Calculated properties

Crystal, Space group, System, Functional, Result
NbLuBa₂O₆, "Fm3̄m, #225", -, HSE06, calculated Eg^dir 4.53 eV
Pd₈Ta, "I4/mmm, #139", (110) surface, r2SCAN, vacuum work function 4.8 eV
211 MAX phase AlZr₂C, -, single sulfur impurity atom, r2SCAN, heat of solution of sulfur on the carbon sublattice -2.71 eV; C-site substitutional solution enthalpy of S at solute saturation 1.07 eV; S_C defect relaxation volume ΔV_rel 7.4 Å3
paolovite (SnPd₂), -, -, r2SCAN, formation enthalpy -0.5 eV atom⁻¹
ScTlF₆, "R3̄, #148", -, r2SCAN+rVV10, "DOS effective mass of electrons mde 0.87 m0; m*_DOS,h 16.04 m0; minimum energy separation to the next conduction band for states near the CBM 3.03 eV; smallest principal value of the conduction-band effective mass tensor 0.85 m0; effective electron mass mn* in the direction of largest mass 0.94 m0; magnitude of the exchange splitting of the conduction band edge 0.00 eV"
Ba2SrWO6, C2/m, -, r2SCAN+rVV10, bulk modulus 119 GPa
GdHCl₂, "P6₃/mmc, #194", -, r2SCAN+rVV10, sliding barrier ΔE_slide 1.14 meV/Å^2
Sc₃YO₆, "Ia3̄, #206", -, r2SCAN+rVV10, net magnetization 0.0 μ_B/atom